Calculated properties

When an ordered monolayer of the thiol C12H23F3S (R-SH → RS* + ½ H2, R = 12,12,12-trifluorododecyl) on pristine Ni(111) (4.81 molecules per nm², 1 per cell) is calculated with BEEF-vdW on rev-vdW-DF2 geometries (remark: not checked against measurements), the reaction energy per molecule (from the uncoated surface and the gas, negative if favourable) is -1.95 eV and the work function of the uncoated surface is 5.28 eV.
When an ordered monolayer of the sulfonic acid C18H38O3S (R-SO3H → RSO3* + H*, R = octadecyl, H* on a surface anion) on adsorbate-free rutile-type SnO2(110) (2.33 molecules per nm², 1 per cell) is calculated with optB88-vdW on rev-vdW-DF2 geometries (remark: not checked against measurements; sensitive to the slab's thickness), the reaction energy per molecule (from the uncoated surface and the gas, negative if favourable) is -5.05 eV.
We ran rev-vdW-DF2 on an ordered monolayer of the phosphonic acid C6H7O3P (R-PO(OH)2 → RPO3H* + ½ H2, R = phenyl) on bare β-Mo2N-type tetragonal W2N(001) (3.64 molecules per nm², 2 per cell) (remark: not checked against measurements; the uncoated surface has a lower, rebuilt form) and found that its reaction energy per molecule (from the uncoated surface and the gas, negative if favourable) is -3.79 eV and its reaction energy per area (from the uncoated surface and the gas, negative if favourable) is -13.8 eV/nm².
When an ordered monolayer of the thiol C12H26S (R-SH → RS* + ½ H2, R = dodecyl) on clean (110) facet of RuAl (3.99 molecules per nm², 1 per cell) is calculated with optB88-vdW on rev-vdW-DF2 geometries (remark: not checked against measurements; r2SCAN+rVV10's magnetism here may be an artefact), the reaction energy per molecule (from the uncoated surface and the gas, negative if favourable) is -3.45 eV.
We ran rev-vdW-DF2 on an ordered monolayer of the thiol C12H26S (R-SH → RS* + ½ H2, R = dodecyl) on bare NiAl(110) (3.46 molecules per nm², 2 per cell) (remark: not checked against measurements) and found that its reaction energy per molecule (from the uncoated surface and the gas, negative if favourable) is -2.13 eV, its reaction energy per area (from the uncoated surface and the gas, negative if favourable) is -7.4 eV/nm² and its work function of the uncoated surface is 4.92 eV.
When an ordered monolayer of the alcohol C8H18O (R-OH → RO* + ½ H2, R = octyl) on pristine Mo(110) (3.58 molecules per nm², 1 per cell) is calculated with r²SCAN+rVV10 on rev-vdW-DF2 geometries (remark: not checked against measurements), the reaction energy per molecule (from the uncoated surface and the gas, negative if favourable) is -2.41 eV and the work function of the uncoated surface is 4.76 eV.
When an ordered monolayer of the carboxylic acid C13H23F3O2 (R-COOH → RCOO* + ½ H2, R = 12,12,12-trifluorododecyl) on pristine Au(111) (4.58 molecules per nm², 1 per cell) is calculated with rev-vdW-DF2 (remark: not checked against measurements; without the herringbone reconstruction), the reaction energy per molecule (from the uncoated surface and the gas, negative if favourable) is -0.72 eV, the reaction energy per area (from the uncoated surface and the gas, negative if favourable) is -3.3 eV/nm² and the work function of the uncoated surface is 5.44 eV.
When an ordered monolayer of the alkyne C20H38 (R-C≡CH → RCC* + ½ H2, R = octadecyl) on pristine Ag(111) (3.97 molecules per nm², 2 per cell) is calculated with r²SCAN+rVV10 on rev-vdW-DF2 geometries (remark: not checked against measurements), the reaction energy per molecule (from the uncoated surface and the gas, negative if favourable) is -1.70 eV and the work function of the uncoated surface is 4.55 eV.
When an ordered monolayer of the carboxylic acid C8H8O2 (R-COOH → RCOO* + ½ H2, R = benzyl) on pristine Cu(111) (4.55 molecules per nm², 2 per cell) is calculated with rev-vdW-DF2 (remark: not checked against measurements), the reaction energy per molecule (from the uncoated surface and the gas, negative if favourable) is -1.02 eV, the reaction energy per area (from the uncoated surface and the gas, negative if favourable) is -4.6 eV/nm² and the work function of the uncoated surface is 5.07 eV.
We ran BEEF-vdW on rev-vdW-DF2 geometries on an ordered monolayer of the alcohol C8H18O (R-OH → RO* + H*, R = octyl, H* on a surface anion) on adsorbate-free rutile-type TiO2(110) (5.23 molecules per nm², 2 per cell) (remark: not checked against measurements; sensitive to the slab's thickness; protons moved, so the layer isn't quite the equation's product) and found that its reaction energy per molecule (from the uncoated surface and the gas, negative if favourable) is -1.00 eV.
When an ordered monolayer of C6H6O (R-OH → RO* + H*, R = phenyl, H* on a surface anion) on clean (10-10) facet of GaN (2.43 molecules per nm², 2 per cell) is calculated with rev-vdW-DF2 (remark: not checked against measurements), the reaction energy per molecule (from the uncoated surface and the gas, negative if favourable) is -3.12 eV and the reaction energy per area (from the uncoated surface and the gas, negative if favourable) is -7.6 eV/nm².
When an ordered monolayer of the carboxylic acid C11H5F17O2 (R-COOH → RCOO* + H*, R = 1H,1H,2H,2H-perfluorodecyl, H* on a surface anion) on clean wurtzite ZnO(10-10) (1.99 molecules per nm², 1 per cell) is calculated with BEEF-vdW on rev-vdW-DF2 geometries (remark: not checked against measurements), the reaction energy per molecule (from the uncoated surface and the gas, negative if favourable) is -2.91 eV.